Simulation summary

compound	space group	case	functional	result
cubic sodium sulfide	-	+1.5% biaxial strain in the (110) plane	LDA	strain energy 2.116 meV atom⁻¹; avg. in-plane stress (+ = tension) 0.994 GPa
AlB2-type scandium diboride	-	+0.8% biaxial strain in the (10-10) plane	CHGNet 0.3.0 (machine-learned potential)	strain energy 1.269 meV atom⁻¹; avg. in-plane stress (+ = tension) 2.741 GPa
beta-beryllium oxide	-	+0.75% shear strain between [100] and [001]	r²SCAN	strain energy 0.174 meV atom⁻¹; shear stress 1.039 GPa
antifluorite Li2Te	Fm-3m	+2.4% uniaxial strain along [111]	PET-MAD-S 1.6 (machine-learned potential)	strain energy 2.111 meV atom⁻¹; uniaxial stress (+ tensile, − compressive) 1.178 GPa
trigonal ordered Mg0.5Zn0.5O	P3m1, no. 156	+4.5% uniaxial strain along [0001], other dimensions held	r²SCAN	strain energy 13.64 meV atom⁻¹; uniaxial stress (+ tensile, − compressive) 8.591 GPa
hexagonal boron nitride	P-6m2, no. 187	-1.5% biaxial strain in the (0001) plane	rev-vdW-DF2	strain energy 14.05 meV atom⁻¹; avg. in-plane stress (+ = tension) -17.41 GPa
tetragonal BaO2	I4/mmm	+2.4% biaxial strain in the (001) plane	SevenNet-0 (machine-learned potential)	strain energy 8.964 meV atom⁻¹; avg. in-plane stress (+ = tension) 3.220 GPa
tetragonal Hf2Ge	I4/mcm, no. 140	+0.75% biaxial strain in the (001) plane	SevenNet-l3i5 (machine-learned potential)	strain energy 1.689 meV atom⁻¹; avg. in-plane stress (+ = tension) 1.848 GPa